CaCrF4 (I4/mcm): theory against experiment

Lattice constant a: calculated: DFT-r2SCAN 5.427 Å | lab: 5.45 Å (KBrF4 type)
Lattice constant c: calculated: DFT-r2SCAN 10.6 Å | lab: 10.62 Å (KBrF4 type)